β-gallium oxide [C2/m, no. 12], point defect Al_i, 1E20 defects/cm3, charge +3 each, free-carrier scattering off, lattice constants b < c < a by r2SCAN + T-matrix and Boltzmann transport (remark: this method missed its lab check on dopants that give free carriers; the defect's scattering is probably a little low) => lattice thermal conductivity along the a axis at 300 K 10.1 W/(m·K), b-axis lattice thermal conductivity κ_lat at 300 K 14.5 W/(m·K), lattice contribution to the thermal conductivity normal to both the a and b axes at 300 K 12.9 W/(m·K)